{"formula": "ruthenium gallium germanide Ru6GaGe", "sg": "#187", "xc": "LAK", "remark": "doubtful: the cell and its end members may not have kept one structure", "energy of mixing from Ru3Ge and Ru3Ga in the P63/mmc structure [meV/atom]": -0.837}